DFT results

compound; space group; case; method; result
SrPdP(11-20) surface; P63/mmc; d_slab = 10.2 Å; TM; work function 3.58 eV
Gd2O3; -; (0001) film, about 12 Å thick, with Se for the outermost O; GGA-PBEsol; magnetic moment 2.80 μB/atom
SrCaSi4; I-4m2; -; r²SCAN; formation energy -0.40 eV/atom
CaPb4S5; Immm; neutral S vacancy (site 1 of 3), 30-atom cell; HSE; "calculated widest gap near the Fermi level 0.802 eV; calculated gap between filled and empty levels 0.802 eV"
MnFeCoNi; I-4m2; point defect C_i^{0}, pure-element reservoirs, 32-atom supercell; GGA-PBEsol; formation energy 0.27 eV
Ti3Sn6S6PSe11; Cm; -; r2SCAN+D3(BJ); density of states within about 0.4 eV of the Fermi level 0.382 states/eV per atom
CrTi2ZrN4; P4/mmm; -; r²SCAN; "lattice constant a 4.335 Å; lattice constant c 4.338 Å"
InAlBSb3(010) surface; Imm2; d_slab = 4.2 Å; GGA-PBEsol; ionization potential 4.41 eV